Cs4Hg2PAs (P-6m2) by r2SCAN -> ΔE$_{f}$ -0.25 eV/atom